Calculated properties

Formula & Space group & Method & Result \\
\hline
ZnGa6Al2 & P-6m2 & r2SCAN & smallest gallium–gallium separation d$_{min}$ 2.64 Å; shortest Ga–Al distance 2.84 Å; shortest Zn–Ga distance 2.85 Å \\
In$_2$Ti$_2$O$_7$ & C2/m & r2SCAN & shortest Ti–O distance 1.80 Å; shortest In–O distance 2.12 Å \\
C$_{20}$H$_{18}$B$_2$N$_2$O$_{12}$ & P-1 & r2SCAN+rVV10 & shortest H–O distance 0.98 Å; shortest H–N distance 1.05 Å; shortest C–H distance 1.08 Å; shortest C–O distance 1.24 Å; shortest B–O distance 1.36 Å; smallest carbon–carbon separation d$_{min}$ 1.38 Å \\
K2Ga4O7 & P-31m & r2SCAN & shortest Ga–O distance 1.84 Å; shortest K–O distance 2.83 Å \\
Pt$_2$Cu$_2$Au & Cmmm & r2SCAN & shortest Pt–Cu distance 2.63 Å; shortest Cu–Au distance 2.71 Å \\
RbYCuCl$_5$ & C2/c & r2SCAN+rVV10 & shortest Cu–Cl distance 2.30 Å; shortest Y–Cl distance 2.62 Å; shortest Rb–Cl distance 3.18 Å \\
YInPo$_2$ & R-3m & r2SCAN+rVV10 & shortest Y–Po distance 3.17 Å; shortest In–Po distance 3.41 Å \\
SrGa$_2$Al$_2$ & I4/mmm & r2SCAN & smallest aluminum–aluminum separation d$_{min}$ 2.61 Å; shortest Ga–Al distance 2.64 Å; shortest Sr–Al distance 3.43 Å \\
Mn$_4$Pd$_5$Zn & P4/mmm & r2SCAN & shortest Pd–Zn distance 2.63 Å; shortest Mn–Pd distance 2.70 Å \\
NaCoRuCl$_6$ & C2 & r2SCAN+U & shortest Ru–Cl distance 2.34 Å; shortest Co–Cl distance 2.42 Å; shortest Na–Cl distance 2.80 Å \\
TaNi$_7$ & P-6m2 & r2SCAN & smallest nickel–nickel separation d$_{min}$ 2.43 Å; shortest Ta–Ni distance 2.52 Å \\
Pt$_{14}$CuGe & Cmmm & r2SCAN & shortest Pt–Ge distance 2.60 Å; shortest Pt–Cu distance 2.61 Å; smallest platinum–platinum separation d$_{min}$ 2.70 Å \\
La$_3$NiRh$_6$Pt$_2$ & R-3m & r2SCAN & shortest Ni–Rh distance 2.63 Å; shortest Rh–Pt distance 2.67 Å; shortest La–Rh distance 3.04 Å; shortest La–Pt distance 3.10 Å \\
CaHg$_4$F$_{12}$ & I4/mmm & r2SCAN & shortest Hg–F distance 2.14 Å; shortest Ca–F distance 2.39 Å \\
Cu$_2$Mn$_3$V(PO$_4$)$_6$ & P1 & r2SCAN+U & shortest P–O distance 1.49 Å; shortest Mn–O distance 1.83 Å; shortest V–O distance 1.84 Å; shortest Cu–O distance 1.94 Å \\
CuAuGa$_2$ & Imm2 & r2SCAN & shortest Cu–Ga distance 2.52 Å; smallest gallium–gallium separation d$_{min}$ 2.52 Å; shortest Au–Ga distance 2.64 Å \\
Y$_4$Te$_2$SeS$_4$ & C2/m & r2SCAN+rVV10 & shortest Y–S distance 2.69 Å; smallest tellurium–tellurium separation d$_{min}$ 2.79 Å; shortest Y–Se distance 2.95 Å \\
ZnAu$_2$(CN)$_8$·8H$_2$O & P-1 & r2SCAN+rVV10 & shortest O–H distance 0.97 Å; shortest C–N distance 1.15 Å; shortest Au–C distance 1.99 Å; shortest Zn–O distance 2.07 Å \\
Na$_2$Mn$_2$Se$_3$ & C2/c & r2SCAN & shortest Mn–Se distance 2.48 Å; shortest Na–Se distance 2.85 Å \\
Li$_8$HgAl$_2$ & R-3m & r2SCAN & smallest aluminum–aluminum separation d$_{min}$ 2.64 Å; smallest lithium–lithium separation d$_{min}$ 2.65 Å; shortest Li–Hg distance 2.75 Å \\
BaRh$_2$Zn$_2$ & Fddd & r2SCAN & shortest Rh–Zn distance 2.45 Å; shortest Ba–Rh distance 3.23 Å \\
Na2HgSnI6 & R3 & r2SCAN+rVV10 & shortest Hg–I distance 2.74 Å; shortest Sn–I distance 2.97 Å; shortest Na–I distance 3.10 Å \\
CaCrO(AsO$_4$) & C2/c & r2SCAN+U & shortest As–O distance 1.69 Å; shortest Cr–O distance 1.89 Å; shortest Ca–O distance 2.18 Å \\
C$_9$H$_8$F$_7$NSi & P-1 & r2SCAN+rVV10 & shortest H–C distance 1.09 Å; shortest C–F distance 1.32 Å; smallest carbon–carbon separation d$_{min}$ 1.39 Å; shortest N–C distance 1.46 Å; shortest Si–F distance 1.59 Å \\